Simulation summary

| Crystal | Symmetry | Case | Method | Remark | Result |
|---|---|---|---|---|---|
| ScCo₂ | Fd3̄m, no. 227 | - | PBEsol | - | net magnetic moment μ 0.45 Bohr magnetons per atom |
| Ru₂Al₃ | I4/mmm, no. 139 | - | BEEF-vdW | - | volume per atom 13.9 A^3/atom |
| Zr₆C | P3̄1m, no. 162 | - | MS2 | - | volume per atom 21.0 A^3/atom |
| Nb2WAl | P4/mmm | - | PBEsol | without LO-TO splitting | ω_max(Γ) 309 cm^-1 |
| U₂RuC₂ | I4/mmm, no. 139 | - | r2SCAN | doubtful | Voigt–Reuss–Hill shear modulus 41.99 GPa; Young's modulus (Voigt–Reuss–Hill average) 116.9 GPa; elastic constant C11 242.2 GPa; elastic constant C12 186.3 GPa; elastic constant C13 97.00 GPa; elastic constant C33 378.5 GPa |
| C₄H₆S₂ | P2₁/c, no. 14 | - | HSE06+D3 | - | theoretical minimum direct energy gap 2.841 eV |
| Pd₅AuSn₄ | Immm, no. 71 | - | MACE-MPA-0 (machine-learned potential) | without LO-TO splitting | ω_max(Γ) 196 cm^-1 |
| Sc₅OsPd₄ | P4/mmm, no. 123 | - | r2SCAN+SOC | - | theoretical bandgap 0.00 eV |
| BaRhO₆Cl | P312, no. 149 | - | MACE-MPA-0 (machine-learned potential) | - | enthalpy of formation -0.77 eV/atom |
| PuCo₃ | R3̄m, no. 166 | +1.5% (0001) biaxial strain, out-of-plane dimension fixed | LDA | doubtful | theoretical bandgap 0.00 eV |
| BaO2 | I41/amd | - | LDA | - | near-Fermi-level density of states (DOS, window half-width ≈ 0.2 eV) 1.381 states/eV per atom; ΔE relative to I4/mmm 1103 meV atom⁻¹ |
| Ta₅W₄ | P3̄m1, no. 164 | - | PBEsol | - | volume per atom 16.7 A^3/atom |
| LaZnGe₂ | P2₁/m, no. 11 | - | SOGGA | - | near-Fermi-level density of states (DOS, window half-width ≈ 0.2 eV) 0.351 states/eV per atom |
| Cd₄Pd₂GaAl | P6̄m2, no. 187 | (0001) plane strained biaxially by -2.4% | r2SCAN-L | - | near-Fermi-level density of states (DOS, window half-width ≈ 0.2 eV) 0.210 states/eV per atom; average in-plane normal stress (+ tensile, − compressive) -4.979 GPa |
| ZnMoN2 | P3m1 | - | HISS | doubtful: it includes the strain energy of another functional's geometry | energy relative to the P63/mmc ordering 612.3 meV atom⁻¹ |
| Mo₂RhPt | Cmmm, no. 65 | - | MACE-MPA-0 (machine-learned potential) | - | Voigt–Reuss–Hill shear modulus 151.7 GPa; Young's modulus (Voigt–Reuss–Hill average) 386.7 GPa; ν_H 0.275; aggregate compressional wave velocity V_P 6.024 km/s; transverse acoustic velocity v_T in polycrystalline form 3.358 km/s; θ_D from elastic constants 450.2 K |